Computed values

formula; space group; system; theory; remark; average electron effective mass [m_0]
ScAs3Te6; R3m; -; HSE06+D3(BJ); -; 0.39
monoclinic ordered Sr₀.₅Ca₀.₅O₂; C2; -; AM05; -; 1.21
rhombohedral Mg₄S₅O₃; R3; -; LMBJ; doubtful; 1.98
monoclinic Rb₂I₂BrCl; Cm; superlattice with a 1 + 1 repeat; GGA-PBEsol; -; 0.70
YInS3; R3c; -; GGA-PBEsol; -; 0.44
orthorhombic Cs₂Y₂MgZnSe₆; Amm2; -; GGA-PBEsol; -; 0.55
tetragonal AgScSnO₄; I4̄; -; GGA-PBEsol; -; 0.54
trigonal Sc₂O₂S (scandium oxysulfide); P3̄m1; -; LDA; -; 0.79
ZrSn2S5Se; P3m1; -; r²SCAN+D3(BJ); -; 0.58
monoclinic Ca₂CdBr₆; C2/m; -; HLE17; -; 0.64
TiZr2S3Se3; P3m1; -; HSE06+D3(BJ); -; 0.53
rhombohedral SbCrF₆; R3̄; -; GGA-PBEsol; -; 0.92
triclinic CsGeTeS₂; P1; -; r²SCAN; doubtful: two programs disagree under PBEsol; 0.64
rhombohedral ordered AlP₀.₆Sb₀.₄; R3m; -; r²SCAN; -; 0.36
Cu4SiGeS4Te2; Cm; -; r²SCAN+SOC; -; 0.32
monoclinic Cu₂ZnSiSTe₃; Cm; -; HISS; -; 0.26